- disilicon dinitride oxide (Si2N2O) (space group Cmc21, No. 36), O vacancy paired with F substituting for O, charge -1, atom: F with 1 Si at 1.77 Å, part of the defect: r2SCAN Bader charge of F (ground state) -0.89 e